DFT results

According to PBEsol, LaYOs2Ge2Si4 (space group Amm2) (remark: without LO-TO splitting) has a highest zone-center phonon frequency of 459 cm-1.
According to SCAN, SnInNaO4 (space group #82) has a computed band gap of 2.34 eV.
At the HSE06 level, InGa3NP2As (space group Pmm2) shows a computed smallest direct gap of 0.682 eV.
At the HISS level, B2 RuV (biaxially strained by -1% in the (111) plane) shows a density of states within about 0.2 eV of the Fermi level of 0.922 states/eV per atom, a mean Fermi velocity of 4.895 10⁵ m/s, an energy relative to the unstrained cell of -8.496 meV/atom and a mean in-plane stress, positive in tension of 0.166 GPa.
At the r2SCAN+SOC level, Ta2Se3 (space group P21/m) (-3% biaxial strain in the (010) plane, other dimensions held) shows a density of states within about 0.2 eV of the Fermi level of 0.346 states/eV per atom, an energy relative to the unstrained cell of 23.62 meV/atom and a mean in-plane stress, positive in tension of -6.883 GPa.
At the r2SCAN level, ordered Sr0.25Ca0.75O (space group #221) shows a lowest optical phonon at the zone centre (negative if imaginary) of 152.6 cm⁻¹, a mean electronic relative permittivity of 3.528, a long-wavelength refractive index (mean over directions) of 1.878 and a birefringence (extraordinary less ordinary index) of 0.000.
According to PET-OMAD-S (machine-learned potential), Ir3Sc (space group #221) (in the TiIr3 lattice) has a lowest optical phonon at the zone centre (negative if imaginary) of 138.9 cm⁻¹.
According to HSE06, RhFr2F5 (space group #123) (biaxially strained by -2% in the (001) plane) has a computed band gap of 2.41 eV.
At the PET-OMAD-S (machine-learned potential) level, TlCaN (space group #129) shows a bulk modulus of 67 GPa.
At the HSE06 level, YLaO3 (space group #148) shows a formation energy of -3.57 eV/atom.
At the HISS level, SnHgCu2S2Se2 (space group #5) shows a mean electron effective mass of 0.12 m_e.
At the PBEsol level, GaB3Sb4 (space group #25) shows a formation energy of 0.34 eV/atom.
According to optB88-vdW, TiCo2Nb (space group #225) has a density of states within about 0.2 eV of the Fermi level of 1.185 states/eV per atom, a mean Fermi velocity of 2.430 10⁵ m/s, a spin polarisation near the Fermi level of 29.63 % and a largest spin moment on one atom of 1.098 μB.
At the r2SCAN level, InZrMg2 (space group #123) shows a volume of 22.2 Å³/atom.
According to r2SCAN, NbAg3SeTe3 (space group #160) has a lowest optical phonon at the zone centre (negative if imaginary) of 36.63 cm⁻¹, a mean electronic relative permittivity of 6.469 and a long-wavelength refractive index (mean over directions) of 2.543.
According to PET-OMat-S (machine-learned potential), CuCoY2C (space group #123) has an elastic constant C44 of 35.69 GPa, a Poisson's ratio (Hill average) of 0.275, a longitudinal speed of sound in a polycrystal of 5.611 km/s, a transverse speed of sound in a polycrystal of 3.124 km/s and an elastic Debye temperature of 398.5 K.
At the r2SCAN level, TlSbTeO6 (space group #149) (biaxially strained by +2% in the (0001) plane) shows a strain normal to the (0001) plane of -2.080 %.
According to HSE06, GaAu3Sr2 (space group #25) has a formation energy of -0.67 eV/atom.
At the PBEsol level, AgSbF6 (space group R-3) shows a shear modulus (Hill average) of 4.26 GPa, a Young's modulus (Hill average) of 9.72 GPa, an elastic constant C11 of 9.20 GPa, an elastic constant C12 of -1.66 GPa and an elastic constant C13 of 5.42 GPa.
According to PBEsol, AlCd2KSe4 (space group #82) (at 2 gigapascals) (remark: doubtful) has a mean electronic relative permittivity of 6.000 and a long-wavelength refractive index (mean over directions) of 2.450.
According to MACE-MPA-0 (machine-learned potential), TlRbTeSe4 (space group #8) has a shear modulus (Hill average) of 6.46 GPa, a Young's modulus (Hill average) of 17.03 GPa, a Poisson's ratio (Hill average) of 0.319, a longitudinal speed of sound in a polycrystal of 2.145 km/s, a transverse speed of sound in a polycrystal of 1.106 km/s and an elastic Debye temperature of 115.0 K.
At the r2SCAN+SOC level, BiZnP (space group #24) shows a volume of 23.8 Å³/atom.
According to LDA, Al3CoPt2 (space group #123) (ε_[110] = -1.5%, uniaxial) has a computed band gap of 0.00 eV.
At the PBEsol level, Ga2FeTe4 (space group #111) (remark: not the ground state; without LO-TO splitting) shows a highest zone-center phonon frequency of 229 cm-1.
At the PBEsol level, CaGeSe2 (space group #6) shows a computed band gap of 0.75 eV.
At the HSE06 level, CuPtMo2 (space group #25) shows a formation energy of -0.03 eV/atom.
At the r2SCAN level, PbMg2SiSb4 (space group #82) (biaxially strained by +0.8% in the (001) plane) shows a lowest optical phonon at the zone centre (negative if imaginary) of 43.52 cm⁻¹.
At the r2SCAN level, TaNb4CN4 (space group P3m1) shows a lattice constant a of 2.969 Å, a lattice constant c of 14.36 Å, a density of 9.402 g/cm³ and a mean distance to the nearest neighbour of 2.220 Å.
According to optB88-vdW, PtZrTiSe6 (space group #149) (remark: without LO-TO splitting) has a highest zone-center phonon frequency of 243 cm-1.
According to PBEsol, MgHf2Sn (space group P4/mmm) has a computed band gap of 0.00 eV.
At the HISS level, CuNiMo (space group #107) shows a lowest optical phonon at the zone centre (negative if imaginary) of 162.7 cm⁻¹.
According to HSE06, chalcopyrite SnZnAs2 (ε_[001] = -0.8%, uniaxial) has a lattice constant a of 5.900 Å, a lattice constant c of 11.70 Å, a density of 5.447 g/cm³, a mean distance to the nearest neighbour of 2.516 Å, a shortest distance from As to its first shell of neighbours of 2.483 Å and a longest distance from As to its first shell of neighbours of 2.615 Å. Measurements on unstrained SnZnAs2 (chalcopyrite, I-42d) find a = 5.851, c = 11.704 Å (298 K) and a density of 5.53 g/cm³ (pycnometric).